Computed values

Within transition-state theory on r2SCAN+rVV10, the etch step (*O)SiCl3 + HCl(g) → *OH + SiCl4(g) (HCl breaking the last Si-O back bond; once the site has reacted with 1 HCl) on (0001)-oriented α-quartz (SiO2) with 9.7 × 10¹⁴ geminal surface hydroxyls per cm² (1.44 nm² cell) (remark: this method missed its lab check on barriers; a higher saddle may lie on the way) is found to have a base-10 logarithm of the reaction rate in s⁻¹ per unoccupied site, starting from the gaseous reactant at 1 Torr and 25 °C of -29.0, a base-10 logarithm of the reaction rate in s⁻¹ per unoccupied site, starting from the gaseous reactant at 1 Torr and 250 °C of -15.7, a base-10 logarithm of the reaction rate in s⁻¹ per unoccupied site, starting from the gaseous reactant at 1 Torr and 600 °C of -8.5, a common logarithm of the rate coefficient in s⁻¹ for crossing the barrier from the adsorbed state at 25 °C of -25.2, a common logarithm of the rate coefficient in s⁻¹ for crossing the barrier from the adsorbed state at 250 °C of -9.5 and a common logarithm of the rate coefficient in s⁻¹ for crossing the barrier from the adsorbed state at 600 °C of -1.1.